Q: What does rev-vdW-DF2//r2SCAN+rVV10 give for initially bare Al(110), after adsorbing 8.9 Br per nm² (0.90 nm² cell) (remark: a rebuilt layer, which a real surface needn't reach; r2SCAN+rVV10 missed its lab check on level shifts)?
A: The electron work function is 5.58 eV and the work function shift with respect to the unmodified surface is 1.32 eV.

Task: estimate the rev-vdW-DF2//r2SCAN+rVV10 result for the Ni(111) surface carrying 4.8 adsorbed chlorine atoms per nm², with no termination before adsorption (surface area of 0.62 nm² per cell) (remark: its electronic state is in doubt; r2SCAN+rVV10 missed its lab check on level shifts).
Answer: electron work function 5.26 eV and work function shift with respect to the unmodified surface -0.08 eV

Q: What does rev-vdW-DF2 give for atomic Br adlayer on W(110) (in-plane cell area 1.14 nm²)?
A: The work function for an areal density of 8.8 adsorbates per nm² is 4.74 eV, the layer-averaged Bader charge of the adsorbates at a surface density of 8.8 nm⁻² is -0.45 e, the work function for an areal density of 10.5 adsorbates per nm² is 4.94 eV and the layer-averaged Bader charge of the adsorbates at a surface density of 10.5 nm⁻² is -0.42 e.

Q: What does r2SCAN+rVV10 give for the Ir(100) surface carrying 10.2 adsorbed hydrogen atoms per nm², with no termination before adsorption (surface area of 1.18 nm² per cell) (remark: this method missed its lab check on level shifts)?
A: The electron work function is 5.65 eV and the work function shift with respect to the unmodified surface is -0.09 eV.

Task: estimate the DFT (r2SCAN) result for a free-standing 0.76 nm thick (110) film of Cu in Fm-3m (6 atomic layers, with 5.5 Cl atoms/nm² adsorbed in an ordered layer on the top face) (remark: this method missed its lab check on elements' work functions).
Answer: WF (avg. of top and bottom faces) 5.04 eV

Q: What does rev-vdW-DF2 give for an adlayer of Cp on Si-terminated TiSi(210) (axes b < c < a) (in-plane cell area 1.95 nm²)?
A: The work function for an areal density of 0.5 adsorbates per nm² is 4.38 eV, the layer-averaged Bader charge of the adsorbates at a surface density of 0.5 nm⁻² is -0.44 e, the work function for an areal density of 1.0 adsorbates per nm² is 4.22 eV, the layer-averaged Bader charge of the adsorbates at a surface density of 1.0 nm⁻² is -0.46 e, the work function for an areal density of 1.5 adsorbates per nm² is 4.13 eV and the layer-averaged Bader charge of the adsorbates at a surface density of 1.5 nm⁻² is -0.48 e.

Task: estimate the r2SCAN+rVV10 result for single Mg atom on freestanding graphene with an alternating N/O-substituted divacancy of 4 rim atoms (relaxed adsorbed position, 70 atoms per periodic cell of the sheet).
Answer: electron work function at the surface on the atom's side 3.62 eV

Q: What does RPBE on rescaled r2SCAN geometries give for a free-standing (100) slab, 0.23 nm thick, of ZrN in Fm-3m (1 monolayer) (remark: this method missed its lab check on elements' work functions)?
A: The Φ is 3.58 eV.

Task: estimate the DFT (r2SCAN) result for a free-standing (110) slab, 1.81 nm thick, of MoSi<sub>2</sub> in I4/mmm (slab of 8 atomic layers, ordered H adlayer (5.6 atoms/nm²) on the top surface) (remark: this method missed its lab check on elements' work functions).
Answer: WF (avg. of top and bottom faces) 4.82 eV

Q: What does rev-vdW-DF2 give for an adlayer of atomic Si on Pt(111) (1.29 nm² cell) (remark: the surface itself rearranges)?
A: The work function for an areal density of 11.7 adsorbates per nm² is 4.74 eV, the layer-averaged Bader charge of the adsorbates at a surface density of 11.7 nm⁻² is 0.63 e, the work function for an areal density of 14.8 adsorbates per nm² is 4.55 eV and the layer-averaged Bader charge of the adsorbates at a surface density of 14.8 nm⁻² is 0.49 e.

Task: estimate the DFT (r2SCAN) result for a free-standing (001) slab, 0.59 nm thick, of NbAs in I4<sub>1</sub>md (4-atomic-layer slab, asymmetric termination, ordered O adsorption on the Nb-terminated top side at a coverage of 8.3 × 10¹⁴ atoms/cm²) (remark: this method missed its lab check on elements' work functions).
Answer: WF (avg. of top and bottom faces) 5.29 eV

Q: What does rev-vdW-DF2 give for adsorbed CH<sub>3</sub> on the (10-15) surface of ruthenium (in-plane cell area 1.35 nm²) (remark: at best metastable in rev-vdW-DF2)?
A: The work function for an areal density of 11.8 adsorbates per nm² is 4.62 eV and the layer-averaged Bader charge of the adsorbates at a surface density of 11.8 nm⁻² is -0.25 e.

Task: estimate the rev-vdW-DF2 result for an adlayer of CHC on Rh(211) (1.07 nm² cell).
Answer: work function for an areal density of 0.9 adsorbates per nm² 5.00 eV, layer-averaged Bader charge of the adsorbates at a surface density of 0.9 nm⁻² -0.48 e, work function for an areal density of 2.8 adsorbates per nm² 4.73 eV, layer-averaged Bader charge of the adsorbates at a surface density of 2.8 nm⁻² -0.48 e, work function for an areal density of 3.7 adsorbates per nm² 4.57 eV and layer-averaged Bader charge of the adsorbates at a surface density of 3.7 nm⁻² -0.47 e

Task: estimate the rev-vdW-DF2 result for a cyclopentadienyl (Cp) adlayer on Co/Si-terminated CoSi(100) (in-plane cell area 1.17 nm²).
Answer: work function for an areal density of 3.4 adsorbates per nm² 4.20 eV, layer-averaged Bader charge of the adsorbates at a surface density of 3.4 nm⁻² -0.62 e, work function for an areal density of 4.3 adsorbates per nm² 4.50 eV, layer-averaged Bader charge of the adsorbates at a surface density of 4.3 nm⁻² -0.55 e, work function for an areal density of 5.1 adsorbates per nm² 4.46 eV and layer-averaged Bader charge of the adsorbates at a surface density of 5.1 nm⁻² -0.18 e

Q: What does rev-vdW-DF2 give for an adlayer of atomic N on N-terminated ε-TaN(10-11) (1.12 nm² cell)?
A: The work function for an areal density of 0.9 adsorbates per nm² is 4.48 eV, the layer-averaged Bader charge of the adsorbates at a surface density of 0.9 nm⁻² is -1.40 e, the work function for an areal density of 3.6 adsorbates per nm² is 5.07 eV, the layer-averaged Bader charge of the adsorbates at a surface density of 3.6 nm⁻² is -1.39 e, the work function for an areal density of 4.5 adsorbates per nm² is 5.13 eV and the layer-averaged Bader charge of the adsorbates at a surface density of 4.5 nm⁻² is -1.39 e.

Task: estimate the rev-vdW-DF2 result for an adlayer of CH on Si-terminated NbSi2(10-12) (1.53 nm² cell).
Answer: work function for an areal density of 0.7 adsorbates per nm² 4.88 eV, layer-averaged Bader charge of the adsorbates at a surface density of 0.7 nm⁻² -1.71 e, work function for an areal density of 2.0 adsorbates per nm² 4.74 eV, layer-averaged Bader charge of the adsorbates at a surface density of 2.0 nm⁻² -1.74 e, work function for an areal density of 3.9 adsorbates per nm² 4.51 eV and layer-averaged Bader charge of the adsorbates at a surface density of 3.9 nm⁻² -1.61 e